Computed values

HSE06 on r2SCAN geometries gives an In atom (neighbours O at 2.03, 2.07, 2.17, 2.18 and 2.23 Å; nearest metal Ga at 2.94 Å; 2.26 Å from the defect) at an O vacancy (charge +1; the missing O was bonded to 3 In and 1 Ga; nearest metals Ga at 1.8 Å, In at 2.3 Å, In at 2.5 Å, In at 2.7 Å and Ga at 3.3 Å) in amorphous InGaZnO4 of low density (5.53 g/cm³) (remark: not checked against measurements; a learned potential made the glass; this method's Ga and In couplings were 30 to 70% too small in two measured radicals; the isotropic part lacks core polarization; this form is never the stable one in HSE06) an isotropic ¹¹⁵In HFCC of -1.0 MHz, a principal ¹¹⁵In hyperfine coupling constant of least magnitude of -9.1 MHz, an intermediate-magnitude principal value of the ¹¹⁵In hyperfine tensor of -10.5 MHz and a principal value of A(¹¹⁵In) with the largest magnitude of 16.7 MHz.